Ni at the coincidence interface of Mo(110) with Ta-terminated WC-type TaN(0001), one solute atom per 1.05 nm², matched at 15:14 surface cells, rotated by 0.4°, TaN strained by 1.4% and -0.7%; r2SCAN (remark: this method missed its lab check; an idealized interface, with no sites tried inside the TaN; the host has moments that may be an artifact); Rice-Wang strengthening energy per solute atom (positive = strengthening, negative = embrittling), solute remaining on the TaN surface: -0.68 eV; W_sep(segregated) − W_sep(clean) per unit area, solute on the TaN fracture surface: -0.10 J/m^2
Y at the coincidence interface of Mo(110) with TiN(001), one solute atom per 0.84 nm², matched at 12:10 surface cells, rotated by 26.2°, TiN strained by -1.9% and -4.1%; RPBE (remark: the same calculation in r2SCAN missed its lab check; an idealized interface, with no sites tried inside the TiN; the fracture surfaces are metastable); Rice-Wang strengthening energy per solute atom (positive = strengthening, negative = embrittling), solute remaining on the TiN surface: 1.94 eV
interstitial N at the coincidence interface of tetragonal MoSi2(110) with TiN(001), area per solute 1.06 nm², supercell with 6:12 surface cells, rotation angle 1.7°, in-plane strains in TiN of 2.7% and -3.8%; RPBE (remark: the same calculation in r2SCAN missed its lab check; an idealized interface, with no sites tried inside the TiN); Rice-Wang strengthening energy per solute atom (positive = strengthening, negative = embrittling), solute remaining on the TiN surface: 1.60 eV
Cu at the coincidence interface of Ru(0001) with β-Si3N4(0001), one solute atom per 1.58 nm², matched at 25:3 surface cells, rotated by 30°, Si3N4 strained by 2.6% and 2.6%; r2SCAN (remark: this method missed its lab check; an idealized interface, with no sites tried inside the Si3N4; the fracture surfaces are metastable; includes a transfer of charge that parted faces wouldn't have); Rice-Wang strengthening energy per solute atom (positive = strengthening, negative = embrittling), solute remaining on the Si3N4 surface: 0.51 eV; W_sep(segregated) − W_sep(clean) per unit area, solute on the Si3N4 fracture surface: 0.05 J/m^2
W-doped Cu(111)/bilayer graphene coincidence interface, one solute atom per 0.66 nm², matched at 12:13 surface cells, rotated by 16.1°, graphene strained by -1.5% and -1.5%; rev-vdW-DF2 (remark: the same calculation in r2SCAN missed its lab check; an idealized interface, with no sites tried inside the graphene); ΔW_sep per solute atom (Rice-Wang), solute on the Cu fracture surface, negative for embrittlement: 0.00 eV
Re at the Cu(111)/bcc Ta(110) coincidence interface, solute coverage 1 atom per 0.78 nm², 14:10 coincidence cell, 10.2° rotation, Ta strained 3.1% and -2.7%; RPBE (remark: the same calculation in r2SCAN missed its lab check; an idealized interface, with no sites tried inside the Ta; the conductor would break within itself first); ΔW_sep per solute atom (Rice-Wang), solute on the Ta fracture surface, negative for embrittlement: 0.32 eV
Ag at the Σ13 (31-40)[0001] symmetric tilt grain boundary in hcp Ru, one solute atom per 0.83 nm²; r2SCAN (remark: only its sign was checked against measurements; the host has moments that may be an artifact); Δ(2γ_int) per solute atom in the Rice-Wang model, solute in the as-cleaved position (negative = embrittling): -0.87 eV; ΔW_sep (solute at its as-cleaved surface site): -0.17 J/m^2
P on the Mo site at the tetragonal MoSi2(110)/Ru(0001) coincidence interface, solute coverage 1 atom per 1.24 nm², 7:19 coincidence cell, 4.2° rotation, Ru strained 1.6% and 1.3%; r2SCAN (remark: this method missed its lab check; an idealized interface, with no sites tried inside the Ru; the conductor would break within itself first); ΔW_sep per solute atom (Rice-Wang), solute on the Ru fracture surface, negative for embrittlement: -3.01 eV; change in work of separation per unit area (solute on the Ru fracture surface): -0.39 J/m^2
Al substituting for Ni at the coincidence interface of Si-terminated NiSi2(111) with N-terminated TiN(111), one solute atom per 0.88 nm², matched at 7:12 surface cells, rotated by 10.9°, TiN strained by -2.8% and -2.8%; r2SCAN (remark: this method missed its lab check; an idealized interface, with no sites tried inside the TiN; may not be fully relaxed; the conductor would break within itself first; the fracture surfaces are metastable); Rice-Wang strengthening energy per solute atom (positive = strengthening, negative = embrittling), solute remaining on the TiN surface: -0.96 eV; W_sep(segregated) − W_sep(clean) per unit area, solute on the TiN fracture surface: -0.17 J/m^2
bcc W Σ5 (210)[001] symmetrical tilt grain boundary with Cl impurity, solute coverage of one atom per 0.90 nm²; r2SCAN (remark: only its sign was checked against measurements; the fracture surfaces are metastable); Rice-Wang strengthening energy per solute atom (positive = strengthening, negative = embrittling), solute in its most stable site on either fracture surface: -4.69 eV; change in work of separation per unit area (solute at its most stable site on either fracture surface): -0.84 J/m^2
Si substituting for Al at the coincidence interface of Al-terminated θ-CuAl2(001) with Ti(0001), solute coverage 1 atom per 1.08 nm², 3:15 coincidence cell, 15° rotation, Ti strained 0.1% and -3.6%; PBEsol (remark: the same calculation in r2SCAN missed its lab check; an idealized interface, with no sites tried inside the Ti; the partner has distorted; may depend strongly on the coverage; the interface was relaxed in a higher electronic state; the fracture surfaces are metastable; the conductor would break within itself first); Rice-Wang strengthening energy per solute atom (positive = strengthening, negative = embrittling), solute remaining on the CuAl2 surface: 0.50 eV
Mn substituting for Al at the Σ9 (221)[1-10] symmetric tilt grain boundary in CsCl-type NiAl, solute coverage of one atom per 0.74 nm²; PBEsol (remark: not checked against measurements; the cut leaves faces that lie above the crystal's plain ones); Rice-Wang strengthening energy per solute atom (positive = strengthening, negative = embrittling), solute in its most stable site on either fracture surface: 0.20 eV
Co substituting for Ni at the (111) twin boundary in MnP-type NiSi, one solute atom per 1.14 nm²; RPBE (remark: not checked against measurements; the cut leaves faces that lie above the crystal's plain ones); Rice-Wang strengthening energy per solute atom (positive = strengthening, negative = embrittling), solute in its most stable site on either fracture surface: 0.07 eV
Sn at the coincidence interface of Rh(111) with Ta-terminated WC-type TaN(0001), one solute atom per 1.00 nm², matched at 16:13 surface cells, rotated by 13.9°, TaN strained by 1.5% and 1.5%; r2SCAN (remark: this method missed its lab check; an idealized interface, with no sites tried inside the TaN; the host has moments that may be an artifact; the conductor would break within itself first); Rice-Wang strengthening energy per solute atom (positive = strengthening, negative = embrittling), solute remaining on the TaN surface: -0.27 eV; W_sep(segregated) − W_sep(clean) per unit area, solute on the TaN fracture surface: -0.04 J/m^2
P segregated to the coincidence interface between Ru(0001) and TiN(001), area per solute 1.01 nm², supercell with 16:11 surface cells, rotation angle 4.3°, in-plane strains in TiN of 3.1% and -0.2%; RPBE (remark: the same calculation in r2SCAN missed its lab check; an idealized interface, with no sites tried inside the TiN); ΔW_sep per solute atom (Rice-Wang), solute on the Ru fracture surface, negative for embrittlement: -0.61 eV
Sn at the coincidence interface of Rh(111) with β-Si3N4(0001), one solute atom per 1.56 nm², matched at 25:3 surface cells, rotated by 30°, Si3N4 strained by 2% and 2%; RPBE (remark: the same calculation in r2SCAN missed its lab check; an idealized interface, with no sites tried inside the Si3N4; the fracture surfaces are metastable); ΔW_sep per solute atom (Rice-Wang), solute on the Rh fracture surface, negative for embrittlement: -0.75 eV
Ru_Cu at the θ-CuAl2(001)/TiN(001) CSL interface with Al termination of the θ-CuAl2, area per solute 0.72 nm², supercell with 1:4 surface cells, rotation angle 0°, in-plane strains in TiN of 0.3% and 0.3%; PBEsol (remark: the same calculation in r2SCAN missed its lab check; an idealized interface, with no sites tried inside the TiN); Rice-Wang strengthening energy per solute atom (positive = strengthening, negative = embrittling), solute remaining on the TiN surface: 5.99 eV
Ru substituted on the Cu sublattice at the Al-terminated θ-CuAl2(001) ‖ O-terminated α-quartz SiO2(0001) coincidence interface, area per solute 1.08 nm², supercell with 3:5 surface cells, rotation angle 15°, in-plane strains in SiO2 of 3.5% and -0.4%; PBEsol (remark: the same calculation in r2SCAN missed its lab check; an idealized interface, with no sites tried inside the SiO2; the partner has distorted; the conductor would break within itself first; the fracture surfaces are metastable; the bare oxygen-rich face may have a lower form); Rice-Wang strengthening energy per solute atom (positive = strengthening, negative = embrittling), solute remaining on the CuAl2 surface: 0.34 eV
B solute at the coincidence interface between Ru(0001) and Ti(0001), solute coverage 1 atom per 1.01 nm², 16:13 coincidence cell, 13.9° rotation, Ti strained 2.2% and 2.2%; PBEsol (remark: the same calculation in r2SCAN missed its lab check; an idealized interface, with no sites tried inside the Ti; the conductor would break within itself first); ΔW_sep per solute atom (Rice-Wang), solute on the Ru fracture surface, negative for embrittlement: 0.52 eV
Ni-doped Σ3 (111)[1-10] symmetric tilt grain boundary of fcc Rh, solute coverage of one atom per 0.75 nm²; RPBE (remark: only its sign in r2SCAN was checked against measurements); Rice-Wang strengthening energy per solute atom (positive = strengthening, negative = embrittling), solute in its most stable site on either fracture surface: -0.07 eV
As at the Σ9 (114)[1-10] symmetric tilt grain boundary in bcc Mo, one solute atom per 0.84 nm²; r2SCAN (remark: only its sign was checked against measurements); Rice-Wang strengthening energy per solute atom (positive = strengthening, negative = embrittling), solute in its most stable site on either fracture surface: -1.70 eV; change in work of separation per unit area (solute at its most stable site on either fracture surface): -0.32 J/m^2
Cu-for-Ni substitution at the coincidence-type interphase boundary between (110)-oriented NiAl and (0001)-oriented Ru, solute coverage 1 atom per 0.93 nm², 8:15 coincidence cell, 30° rotation, Ru strained -0.2% and -2.2%; r2SCAN (remark: this method missed its lab check; an idealized interface, with no sites tried inside the Ru; the conductor would break within itself first); Rice-Wang strengthening energy per solute atom (positive = strengthening, negative = embrittling), solute remaining on the NiAl surface: -0.02 eV; W_sep(segregated) − W_sep(clean) per unit area, solute on the NiAl fracture surface: 0.00 J/m^2
TiSi2 (Strukturbericht C54), (131) twin boundary, Ni on Si site, one solute atom per 0.73 nm², Miller indices for the setting with short a, intermediate b and long c; r2SCAN (remark: not checked against measurements); Δ(2γ_int) per solute atom in the Rice-Wang model, solute in the as-cleaved position (negative = embrittling): 0.57 eV; ΔW_sep (solute at its as-cleaved surface site): 0.12 J/m^2; as-cleaved fracture-surface segregation energy relative to substitutional solute in bulk TiSi2 (negative = attractive): -0.67 eV
F at the Ru(0001)/O-terminated α-quartz SiO2(0001) coincidence interface, area per solute 0.82 nm², supercell with 13:4 surface cells, rotation angle 13.9°, in-plane strains in SiO2 of -0.9% and -0.9%; r2SCAN (remark: this method missed its lab check; an idealized interface, with no sites tried inside the SiO2; a lower, rearranged form isn't counted; may depend strongly on the coverage; the fracture surfaces are metastable; the bare oxygen-rich face may have a lower form); ΔW_sep per solute atom (Rice-Wang), solute on the Ru fracture surface, negative for embrittlement: -1.01 eV; change in work of separation per unit area (solute on the Ru fracture surface): -0.20 J/m^2